Formula; Space group; System; Theory; Remark; Result
Y8Ge3PS4; R-3m; -; optB88-vdW; -; density of states N(E) averaged over approximately EF ± 0.4 eV 0.220 states/eV per atom
Co5Pt7; Cm; iron on the cobalt site (site 4 of 5), 1 in every 15 substituted; r²SCAN+rVV10; -; "density of states N(E) averaged over approximately EF ± 0.4 eV 0.803 states/eV per atom; spin polarization near EF -45.53 %; net μ_spin per cell 38.49 μB; maximum site-projected spin moment 3.270 μB"
NiSn2; Fm-3m; neutral Ni interstitial, 24-atom cell; r²SCAN+rVV10; -; density of states N(E) averaged over approximately EF ± 0.4 eV 0.395 states/eV per atom
Zr7C3N4; Cm; Si substituting for C (site 2 of 3), 1 in 9; HISS; -; density of states N(E) averaged over approximately EF ± 0.4 eV 0.189 states/eV per atom
ScTe; P63/mmc; -; DFT-PBEsol; -; density of states N(E) averaged over approximately EF ± 0.4 eV 0.616 states/eV per atom
BaAu2Sn; P6_3/mmc; lead on the tin site, 1 in every 8 substituted; DFT-r2SCAN; -; density of states N(E) averaged over approximately EF ± 0.4 eV 0.460 states/eV per atom
TaMn2Ge; P4/mmm; gallium on the germanium site, x_Ga = 12.5%; DFT-r2SCAN; -; "density of states N(E) averaged over approximately EF ± 0.4 eV 0.437 states/eV per atom; spin polarization near EF -70.01 %; net μ_spin per cell 8.826 μB; maximum site-projected spin moment 0.799 μB"
Sc4Pt2PdCu; R-3m; neutral Pd-on-Pt antisite, 32-atom cell; r²SCAN+SOC; -; density of states N(E) averaged over approximately EF ± 0.4 eV 0.589 states/eV per atom
orthorhombic Mo2C; -; silicon on the carbon site, x_Si = 12.5%; DFT-r2SCAN; -; density of states N(E) averaged over approximately EF ± 0.4 eV 0.581 states/eV per atom
ordered Ba0.5Ca0.5GaSi; P6_3/mmc; -; r²SCAN-L; -; density of states N(E) averaged over approximately EF ± 0.4 eV 0.385 states/eV per atom
UOTe; P4/nmm; -; r²SCAN-L; doubtful; "density of states N(E) averaged over approximately EF ± 0.4 eV 0.905 states/eV per atom; spin polarization near EF 87.29 %"
Hf5Al2N3; R-3m; neutral carbon interstitial defect, 40-atom supercell; DFT-r2SCAN; -; density of states N(E) averaged over approximately EF ± 0.4 eV 0.320 states/eV per atom
hexagonal ZrO; P-62m; gallium on the zirconium site (6-fold site), 1 in every 18 substituted; DFT-HSE06; -; density of states N(E) averaged over approximately EF ± 0.4 eV 0.143 states/eV per atom
Nb5Ru; P4/mmm; -; SCAN; -; density of states N(E) averaged over approximately EF ± 0.4 eV 0.796 states/eV per atom
HfPd12In3; P4/mmm; Ag substituting for Pd (site 2 of 5), 1 in 24; DFT-r2SCAN; -; density of states N(E) averaged over approximately EF ± 0.4 eV 0.525 states/eV per atom
Ti6PtSn; Pm-3; zinc on the platinum site, 1 in every 4 substituted; DFT-PBEsol; -; density of states N(E) averaged over approximately EF ± 0.4 eV 1.124 states/eV per atom
In6GaBi; P4/mmm; -; DFT-PBEsol; -; density of states N(E) averaged over approximately EF ± 0.4 eV 0.457 states/eV per atom
Ta2NbWS8; Pmm2; -; optB88-vdW; -; density of states N(E) averaged over approximately EF ± 0.4 eV 0.548 states/eV per atom
NiCo2Pd; P3m1; -; DFT-PBEsol; -; "density of states N(E) averaged over approximately EF ± 0.4 eV 1.067 states/eV per atom; spin polarization near EF -57.67 %; maximum site-projected spin moment 1.776 μB"
Ca2TiPd3Sb4; C222; tin on the antimony site (site 1 of 3), 1 in every 12 substituted; MS-B86bl; -; "density of states N(E) averaged over approximately EF ± 0.4 eV 0.394 states/eV per atom; spin polarization near EF 17.38 %; maximum site-projected spin moment 0.466 μB"
Hf5ZrN5; C2/m; -; HSEsol; -; density of states N(E) averaged over approximately EF ± 0.4 eV 0.289 states/eV per atom
Y2FePt3Ge4; P-4m2; iridium on the platinum site (4-fold site), 1 in every 12 substituted; DFT-PBEsol; -; density of states N(E) averaged over approximately EF ± 0.4 eV 0.529 states/eV per atom
ordered Ta0.875Nb0.125C; P2/m; boron on the carbon site (site 4 of 4), 1 in every 16 substituted; HSE12s; -; density of states N(E) averaged over approximately EF ± 0.4 eV 0.263 states/eV per atom
Hf5NbN6; P-6m2; neutral hydrogen interstitial defect, 48-atom supercell; MS-PBEl; -; density of states N(E) averaged over approximately EF ± 0.4 eV 0.234 states/eV per atom
Mg5Au4Ge; P4/mmm; -; DFT-PBEsol; doubtful; density of states N(E) averaged over approximately EF ± 0.4 eV 0.271 states/eV per atom
LaAu9Zn3; P-1; -; DFT-PBEsol; -; density of states N(E) averaged over approximately EF ± 0.4 eV 0.352 states/eV per atom
MgSc2Co; P4/mmm; Zr substituting for Sc, 1 in 16; HISS; doubtful: the average over energy may be far from the value at the Fermi level itself, and can even change the other way; "density of states N(E) averaged over approximately EF ± 0.4 eV 0.278 states/eV per atom; spin polarization near EF 64.55 %"
Fe2Al3Si; Fd-3m; gallium on the iron site, 1 in every 8 substituted; DFT-PBEsol; doubtful: the average over energy may be far from the value at the Fermi level itself, and can even change the other way; density of states N(E) averaged over approximately EF ± 0.4 eV 0.538 states/eV per atom
Au4Ga3Sb3; P3m1; Zn substituting for Au (site 3 of 4), 1 in 12; optPBE-vdW; -; density of states N(E) averaged over approximately EF ± 0.4 eV 0.374 states/eV per atom
D019 Ti3In; P6_3/mmc; tin on the titanium site, 1 in every 18 substituted; N12; -; density of states N(E) averaged over approximately EF ± 0.4 eV 1.305 states/eV per atom
ordered Hf0.5Zr0.25Ti0.25Te2; -; neutral missing tellurium atom (next to 2 Hf and 1 Ti) in a sheet, 36-atom supercell; r²SCAN+SOC; -; density of states N(E) averaged over approximately EF ± 0.4 eV 0.419 states/eV per atom
Pt16Au2Ag9; Cm; middle pair; DFT-r2SCAN; -; "density of states N(E) averaged over approximately EF ± 0.4 eV 0.868 states/eV per atom; pair interaction energy (negative = attractive) 0.009 eV"